Simulation summary

* m-HfO₂, Cu_{Hf}, charge -1, spin 1, about C1 symmetry, nucleus: Hf with 7 O at 2.04 to 2.24 Å, 3.08 Å from the atom with the most spin: PBEsol on HSE06 geometries (remark: the ground state is unsure) Voronoi spin population of the atom -0.002 electrons
* 4H-SiC, P_{C}–V_{C} pair, 4H polytype, charge 0, spin 1/2, on the hexagonal site of C and the quasi-cubic site of C, about Cs symmetry, nucleus: Si with 4 C at 1.88 to 1.89 Å, 3.11 Å from the atom with the most spin, mean of 2 alike: r²SCAN on HSE06 geometries (remark: this charge is never the stable one) Voronoi spin population of the atom 0.006 electrons
* diamond cubic Si in No. 227, Reᵢ, charge -1, spin 1, about Td symmetry, nucleus: Si with 4 Si at 2.31 to 2.35 Å, 4.76 Å from the atom with the most spin, mean of 4 alike: HSE06 (remark: sensitive to the k-mesh) Voronoi spin population of the atom 0.013 electrons, PAW-sphere s spin population of the atom -0.002 electrons, p-orbital spin population in the atom's PAW sphere -0.006 electrons, Nd↑ − Nd↓ in the atom's PAW sphere 0.004 electrons
* quartz (SiO₂) in No. 154, Fᵢ–Fᵢ pair, charge -1, spin 1/2, about C1 symmetry, nucleus: Si with 4 O at 1.60 to 1.63 Å, 3.44 Å from the atom with the most spin: r²SCAN on HSE06 geometries (remark: this charge is never the stable one; HSE06, which gave the structure, may spread the hole too far) Voronoi spin population of the atom 0.002 electrons
* zinc-blende Si₀.₅Ge₀.₅, V_{Si}, an ordered alloy, charge -3, spin 1/2, about C2v symmetry, nucleus: Si with 4 Ge at 2.40 to 2.44 Å, 4.47 Å from the atom with the most spin, mean of 4 alike: HSE06 Voronoi spin population of the atom 0.010 electrons, PAW-sphere s spin population of the atom 0.001 electrons, p-orbital spin population in the atom's PAW sphere 0.004 electrons
* beta-Si3N4 in P63/m, Y on Si's site, charge 0, spin 1/2, about Cs symmetry, nucleus: Si with 4 N at 1.70 to 1.73 Å, 1.73 Å from the atom with the most spin: PBEsol on HSE06 geometries Voronoi spin population of the atom 0.006 electrons
* sinoite (Si₂N₂O), P_{Si}, charge -2, spin 1/2, about C1 symmetry, nucleus: Si with 3 N at 1.63 to 1.78 Å and 1 O at 1.66 Å, 3.94 Å from the atom with the most spin: HSE06 (remark: this charge is never the stable one) Voronoi spin population of the atom 0.010 electrons, PAW-sphere s spin population of the atom 0.001 electrons, p-orbital spin population in the atom's PAW sphere 0.003 electrons, Nd↑ − Nd↓ in the atom's PAW sphere 0.003 electrons